Within PBEsol on r2SCAN geometries, Al on Ta's site (0.3 Å outside the electrode's outer plane; nearest its centre are Al at 0.0 Å, O at 1.8 Å and N at 1.8 Å) in a stack of amorphous Al2O3 between TaN(001) electrodes with 4.8 more O per nm² (remark: atoms' shifts narrowly missed their lab check; one small model of the interface; the stack has a lower, rebuilt form) is found to have an initial-state Al 2p binding energy shift due to the defect, for a single atom 3.2 Å from the defect centre of 0.10 eV, an initial-state Ta 4f binding energy shift due to the defect, for a single atom 3.2 Å from the defect centre of 0.19 eV, an initial-state O 1s binding energy shift due to the defect, for a single atom 3.3 Å from the defect centre of 0.08 eV and an initial-state Ta 4f binding energy shift due to the defect, for a single atom 3.4 Å from the defect centre of -0.19 eV.